DFT results

1. S diffusion into the Al(111) surface, 2.0 S atoms per nm², from the lowest-energy adsorption site to the lowest-energy subsurface site at depth ≤ 2.15 Å: rev-vdW-DF2 (remark: not checked against measurements) overall activation barrier E<sub>a</sub> (not ZPE-corrected) 2.12 eV, zero-point energy correction to the barrier -0.02 eV, kinetic prefactor (300 °C) 7.3e+12 s⁻¹
2. Rh(111) with its terrace covered by 1.0 Br per nm², etch step *RhBr2 + *Br → RhBr3(g) (the Rh is an adatom, and takes Br from the terrace), cell area 0.99 nm²: RPBE//r²SCAN+rVV10 (remark: not checked against measurements; a higher saddle may lie on the way; its electronic state is in doubt; r2SCAN+rVV10's magnetism here may be an artefact; the open-shell product is less sure) highest overall barrier between any state and a later state, with the desorption step counted 3.59 eV
3. wurtzite-phase ZnO(0001) ALD starting surface with 5.6 bridging hydroxyls (OH) per nm², reaction OH* + MeSO3H → O3SMe* + H2O (surface group's replacement), surface supercell of 1.08 nm²: rev-vdW-DF2//r²SCAN+rVV10 (remark: not checked against measurements; no saddle was found; the polar slab has an unscreened field; the product isn't quite the equation's) energetic span δE, max(E<sub>j</sub> − E<sub>i</sub>) with state j after state i, desorption included 1.14 eV
4. O diffusion into the Ru(0001) surface, O overlayer of areal density 5.2 nm⁻² (3 atoms per cell), most weakly held atom penetrating from its optimal site on the surface to its optimal site no more than 2.15 Å beneath it, remainder left adsorbed: rev-vdW-DF2 (remark: not checked against measurements) overall activation barrier E<sub>a</sub> (not ZPE-corrected) 3.90 eV, zero-point energy correction to the barrier -0.01 eV, kinetic prefactor (300 °C) 5.6e+12 s⁻¹
5. hydroxylated hexagonal La<sub>2</sub>O<sub>3</sub>(0001) surface with 10.0 OH/nm², reaction O-H* + Ta(NtBu)(NEt2)3 → O-Ta(NtBu)(NEt2)2* + HNEt2 (first ligand exchange), surface supercell of 1.20 nm²: ωB97M-V//r²SCAN+rVV10 (remark: r2SCAN+rVV10 missed its lab check on barriers; crowded by its periodic images; includes a rearrangement after desorption) energetic span δE, max(E<sub>j</sub> − E<sub>i</sub>) with state j after state i, desorption included 0.47 eV
6. inward hopping of N atoms at the NiSi(111) surface with Ni/Si termination, axes b < a < c, 1.3 N atoms/nm², from its most stable site up to 2.15 Å deep to that 2.15 to 4.3 Å deep: RPBE on rescaled rev-vdW-DF2 geometries (remark: not checked against measurements; a whole plane shifted sideways, so it may depend on the slab's size) overall activation barrier E<sub>a</sub> (not ZPE-corrected) 1.21 eV
7. fluorinated β-Ga2O3(010), with 11.6 F per nm², ligand transfer F* + AlCl(CH3)2 → Cl* + AlF(CH3)2, which hands Cl to a top Ga atom (originally bonded to 3 F and 2 O; already with 1 Cl in place of as many F), 1.37 nm² cell: RPBE//r²SCAN+rVV10 (remark: r2SCAN+rVV10 missed its lab check on barriers; a higher saddle may lie on the way; other bonds change too; the ligand ends on another atom; the surface is metastable, as it has a lower form) highest overall barrier between any state and a later state, with the desorption step counted 0.50 eV
8. near-surface O diffusion into the Si-terminated TaSi<sub>2</sub>(10-12) slab, O overlayer of areal density 4.9 nm⁻² (5 atoms per cell), most weakly held atom penetrating from its optimal site on the surface to its optimal site no more than 2.15 Å beneath it, remainder left adsorbed: r²SCAN+rVV10 on rescaled rev-vdW-DF2 geometries (remark: not checked against measurements; the saddle leads to a state with a displaced host atom) overall activation barrier E<sub>a</sub> (not ZPE-corrected) 1.65 eV
9. fluorinated α-Al<sub>2</sub>O<sub>3</sub>(0001), θ(F) = 15.3 nm⁻², ligand transfer F* + Al(CH3)3 → CH3* + AlF(CH3)2, which hands CH3 to a top Al atom (originally bonded to 3 O and 3 F), cell area 1.37 nm²: HSE06-D3(BJ)//r²SCAN+rVV10 (remark: r2SCAN+rVV10 missed its lab check on barriers; a surface atom is also pulled from its site; the product has a lower form) highest overall barrier between any state and a later state, with the desorption step counted 2.58 eV
10. rutile TiO<sub>2</sub>(110) after surface fluorination to a terminal F coverage of 5.2/nm² and a bridging F coverage of 5.2/nm², etch step *TiF2 + *O + HF(g) + HF(g) → *TiF2-F + *O-H + HF(g) (HF splitting its H-F bond over TiF2 and O, with a second HF as the proton's relay), site with one Ti having initial d(Ti–O) = 1.86, 1.90, 1.90, 2.02 Å and d(Ti–F) = 1.97, 1.97 Å, cell area 1.15 nm²: RPBE//r²SCAN+rVV10 (remark: not checked against measurements; a better way to the gas may need less; sensitive to the slab's thickness; the surface is metastable, as it has a lower form) highest overall barrier between any state and a later state, with the desorption step counted 1.73 eV
11. outward H diffusion at the Si-terminated (112) surface of tetragonal MoSi<sub>2</sub>, H coverage 9.7 atoms/nm² (8 per cell), most weakly bound atom moving from its most stable subsurface site (depth ≤ 2.15 Å) to its most stable surface site, the rest staying adsorbed: r²SCAN+rVV10 on rescaled rev-vdW-DF2 geometries (remark: not checked against measurements) overall activation barrier E<sub>a</sub> (not ZPE-corrected) 0.44 eV
12. fluorinated monoclinic HfO2(-111), with 18.3 F per nm², ligand transfer F* + AlCl(CH3)2 → Cl* + AlF(CH3)2, which hands Cl to a top Hf atom (originally bonded to 5 F and 3 O; already with 2 Cl in place of as many F; already 2.8 Å from its original site), 1.31 nm² cell: ωB97M-V//r²SCAN+rVV10 (remark: r2SCAN+rVV10 missed its lab check on barriers; no saddle was found; the barrier from the intact adsorbed state is unknown; the starting surface has a lower form; the surface is metastable, as it has a lower form) highest overall barrier between any state and a later state, with the desorption step counted 1.70 eV